Simulation summary

## HfIr3B4 [P-3, trigonal], V_Hf^{×} center, 48-atom host supercell, chemical potentials taken from the elemental phases
r2SCAN+SOC results
remark: doubtful: it includes the strain energy of another functional's geometry
formation energy: 2.3 eV

## Fe2CoPtB2 [Fmm2]
PET-OMat-S (machine-learned potential) results
remark: without LO-TO splitting
highest zone-center phonon frequency: 501 cm-1

## Y2Mo2Ge2C [C2/m, monoclinic], (100) face, t_film = 9.2 Å
DFT (PBEsol) results
surface energy: 2.5 J/m2

## NbRh2Al3 [P4/mmm, tetragonal], (110) face, t_film = 10.4 Å
r2SCAN meta-GGA results
surface energy: 2.0 J/m2

## RuRh2Al3 [P4/mmm, tetragonal], V_Al^{×} center (14-fold site), calculated in a cell of 24 atoms
DFT-LDA results
density of states within about 0.4 eV of the Fermi level: 0.521 states/eV per atom

## NiTa2S6, V_Ta^{×} center in a sheet, 27-atom host supercell, chemical potentials taken from the elemental phases
r2SCAN meta-GGA results
formation energy: 6.8 eV

## PtZn3 [I4/mmm, tetragonal], Ir_Pt center, 1/9 substitution
HSE06 hybrid DFT results
density of states within about 0.4 eV of the Fermi level: 0.193 states/eV per atom

## RuNiCu2 [R3m, rhombohedral]
HSE03 results
calculated band gap: 0.0 eV